Calculated properties

crystal; system; method; remark; initial-state contribution to the O 1s binding energy shift from the average over O atoms in the defect-free film [eV]; O 1s BE shift (initial state only, same atom, defective minus pristine) [eV]
amorphous Ga-Zn-O with Ga:Zn = 1:1; "O atom (bonded to 1 Ga and 2 Zn; 2.78 Å from the defect) at interstitial H (charge -1; as H on metal; nearest metals Zn at 1.6 Å, Zn at 1.8 Å, Ga at 2.8 Å, Zn at 2.9 Å and Zn at 2.9 Å)"; r2SCAN meta-GGA; "not checked against measurements; a learned potential made the glass; usually not the lowest form at this charge; without the cell's charged background, about 0.2 eV higher per unit of positive charge; with the core hole its sign may differ"; -0.36; -0.28
amorphous In-Ga-Zn oxide (In:Ga:Zn = 2:3:1); "O atom (bonded to 1 In and 2 Ga; to 2 In and 1 Ga without the defect; 2.40 Å from the defect) at interstitial H (charge -1; as H on metal; nearest metals Zn at 1.7 Å, Ga at 2.0 Å, In at 2.2 Å, In at 2.3 Å and Zn at 2.9 Å)"; r2SCAN meta-GGA; "not checked against measurements; a learned potential made the glass; usually not the lowest form at this charge; without the cell's charged background, about 0.2 eV higher per unit of positive charge; with the core hole its sign may differ"; -0.32; 0.18
amorphous In-Zn-O with In:Zn = 2:1; "O atom (bonded to 4 In; 3.44 Å from the defect) at an O vacancy holding one H (charge -1; as H on metal; the missing O was bonded to 4 In; nearest metals In at 1.7 Å, In at 2.4 Å, In at 2.5 Å, In at 2.5 Å and Zn at 2.8 Å)"; r2SCAN meta-GGA; "not checked against measurements; a learned potential made the glass; it may ionize in a larger cell; metals trap two of the electrons, and in HSE06 such forms are almost never as stable as charge +1; includes a lasting rearrangement of the glass; without the cell's charged background, about 0.2 eV higher per unit of positive charge; with the core hole its sign may differ"; -0.35; 0.04
non-crystalline In–Ga–Zn oxide with [In]:[Ga]:[Zn] = 3:2:1; "O atom (bonded to 1 In and 3 Ga; to 1 In and 2 Ga without the defect; 3.87 Å from the defect) at interstitial H (charge -1; as H on metal; nearest metals In at 1.8 Å, Ga at 2.0 Å, Zn at 2.0 Å, Ga at 2.8 Å and Ga at 3.1 Å)"; r2SCAN meta-GGA; "not checked against measurements; a learned potential made the glass; usually not the lowest form at this charge; without the cell's charged background, about 0.2 eV higher per unit of positive charge; with the core hole its sign may differ"; 0.68; 0.55
amorphous Ga-Zn-O with Ga:Zn = 5:1; "O atom (bonded to 2 Ga; to 3 Ga without the defect; 3.76 Å from the defect) at interstitial H (charge -1; as a hydroxyl; nearest metals Ga at 2.4 Å, Ga at 2.5 Å, Ga at 2.8 Å, Ga at 3.0 Å and Ga at 3.2 Å)"; r2SCAN meta-GGA; "not checked against measurements; a learned potential made the glass; metals trap two of the electrons; includes a lasting rearrangement of the glass; without the cell's charged background, about 0.2 eV higher per unit of positive charge; with the core hole its sign may differ"; -0.72; -0.75
non-crystalline In–Ga–Zn oxide with [In]:[Ga]:[Zn] = 2:1:3; "O atom (bonded to 1 Ga and 3 Zn; 3.88 Å from the defect) at two interstitial H from a split H2 (charge 0; as one H on metal and a hydroxyl; the metals nearest to either H are Zn at 1.7 Å, Zn at 1.8 Å, Zn at 2.2 Å, In at 2.6 Å and In at 2.8 Å)"; r2SCAN meta-GGA; "not checked against measurements; a learned potential made the glass; with the core hole its sign may differ"; -0.29; -0.02
amorphous In-Ga-Zn oxide (In:Ga:Zn = 1:4:1); "O atom (bonded to 3 Ga; 2.83 Å from the defect) at an O vacancy holding one H (charge -1; as H on metal; the missing O was bonded to 1 In and 2 Ga; nearest metals Ga at 1.8 Å, Ga at 2.0 Å, In at 2.5 Å, Zn at 3.3 Å and Ga at 3.4 Å)"; r2SCAN meta-GGA; "not checked against measurements; a learned potential made the glass; it may ionize in a larger cell; metals trap two of the electrons, and in HSE06 such forms are almost never as stable as charge +1; without the cell's charged background, about 0.2 eV higher per unit of positive charge; with the core hole its sign may differ"; 0.36; -0.04
amorphous In-Ga-O with In:Ga = 2:1; "O atom (bonded to 3 In; 3.31 Å from the defect) at an O vacancy (charge +2; the missing O was bonded to 1 In and 2 Ga; nearest metals Ga at 2.6 Å, In at 2.7 Å, In at 2.9 Å, Ga at 2.9 Å and Ga at 3.5 Å)"; r2SCAN meta-GGA; "not checked against measurements; a learned potential made the glass; includes a lasting rearrangement of the glass; without the cell's charged background, about 0.2 eV higher per unit of positive charge; with the core hole its sign may differ"; 0.05; -0.15
amorphous Ga-Zn oxide (Ga:Zn = 1:2); "O atom (bonded to 1 Ga and 3 Zn; 3.15 Å from the defect) (the lower in shift of 2 such) at an O vacancy (charge 0; the missing O was bonded to 1 Ga and 3 Zn; nearest metals Zn at 1.4 Å, Zn at 1.8 Å, Zn at 1.8 Å, Ga at 3.2 Å and Zn at 3.2 Å)"; r2SCAN meta-GGA; "not checked against measurements; a learned potential made the glass; includes a lasting rearrangement of the glass; with the core hole its sign may differ"; -0.20; 0.10
non-crystalline In–Ga–Zn oxide with [In]:[Ga]:[Zn] = 3:1:1; "O atom (bonded to 2 In, 1 Ga and 1 Zn; 3.18 Å from the defect) at interstitial H (charge -1; as H on metal; nearest metals In at 1.9 Å, In at 1.9 Å, Ga at 3.2 Å, Ga at 3.3 Å and Ga at 3.3 Å)"; r2SCAN meta-GGA; "not checked against measurements; a learned potential made the glass; usually not the lowest form at this charge; without the cell's charged background, about 0.2 eV higher per unit of positive charge; with the core hole its sign may differ"; 0.61; -0.07
amorphous In-Ga-O with In:Ga = 1:1; "O atom (bonded to 3 Ga; 2.75 Å from the defect) at an O vacancy holding two H (charge 0; as two H on metals; the missing O was bonded to 3 Ga; nearest metals Ga at 1.6 Å, Ga at 2.1 Å, Ga at 2.4 Å, In at 3.3 Å and Ga at 3.4 Å)"; r2SCAN meta-GGA; "not checked against measurements; a learned potential made the glass; includes a lasting rearrangement of the glass; with the core hole its sign may differ"; 0.43; -0.06
non-crystalline In–Ga–Zn oxide with [In]:[Ga]:[Zn] = 1:1:2; "O atom (bonded to 1 In, 1 Ga and 1 Zn; 3.90 Å from the defect) at an O vacancy (charge +2; the missing O was bonded to 1 In and 2 Zn; nearest metals Zn at 2.0 Å, Zn at 2.4 Å, In at 2.7 Å, Ga at 3.1 Å and Ga at 3.5 Å)"; r2SCAN meta-GGA; "not checked against measurements; a learned potential made the glass; without the cell's charged background, about 0.2 eV higher per unit of positive charge; with the core hole its sign may differ"; 0.07; -0.03